DFT results

r²SCAN predicts that cubic AlMn$_{8}$Ti$_{7}$ (Pm$\bar{3}$m, cubic) has a volume of 14 Å³ per atom.